Computed values

With r2SCAN+rVV10, we obtain for cubic MoSCl (space group F-43m) a shear modulus μ of 43 GPa and a tensile modulus of 106 GPa. With r2SCAN+rVV10, we obtain for CoHf3Ti3TaO16 (space group P1) a shear modulus μ of 68 GPa and a tensile modulus of 185 GPa. With r²SCAN, we obtain for Rh3Zn2Al (space group Cmmm) a shear modulus μ of 97 GPa and a tensile modulus of 252 GPa. Calculations on monoclinic Ga6GeAs4Se5 (space group C2) with r2SCAN+rVV10 yield a shear modulus μ of 29 GPa and a tensile modulus of 71 GPa. Calculations on rhombohedral Ca2Cu9Zn8 (space group R-3m) with r²SCAN yield a shear modulus μ of 39 GPa and a tensile modulus of 103 GPa. With r2SCAN+U, we obtain for tetragonal MnSnGeO6 (space group P42nm) a shear modulus μ of 122 GPa and a tensile modulus of 311 GPa. With r2SCAN+U, we obtain for tetragonal WMo2O6 (space group P42/mnm) a shear modulus μ of 78 GPa and a tensile modulus of 210 GPa. With r²SCAN, we obtain for orthorhombic Rb5AlO4 (space group Pnma) a shear modulus μ of 14 GPa and a tensile modulus of 37 GPa. With r2SCAN+rVV10, we obtain for tetragonal TmScRh2Te2 (space group I-42d) a shear modulus μ of 53 GPa and a tensile modulus of 139 GPa. With r²SCAN, we obtain for tetragonal Li2HgGeSe4 (space group P-42m) a shear modulus μ of 15 GPa and a tensile modulus of 39 GPa. Calculations on cubic Ti4As3 (space group I-43d) with GGA-PBEsol yield a shear modulus μ of 82 GPa and a tensile modulus of 207 GPa. Calculations on AgNbO3 (space group C2/m) with r²SCAN yield a shear modulus μ of 22 GPa and a tensile modulus of 59 GPa. With r²SCAN, we obtain for orthorhombic HfB2O5 (space group Pbcn) a shear modulus μ of 42 GPa and a tensile modulus of 108 GPa. Calculations on tetragonal AgPb2Zn2V3O12 (space group I41/acd) with r2SCAN+U yield a shear modulus μ of 39 GPa and a tensile modulus of 105 GPa. With r²SCAN, we obtain for hexagonal VPt3 (space group P63/mmc) a shear modulus μ of 76 GPa and a tensile modulus of 208 GPa. Calculations on Ba2Nd7P6 (space group R-3m) with GGA-PBEsol yield a shear modulus μ of 19 GPa and a tensile modulus of 50 GPa.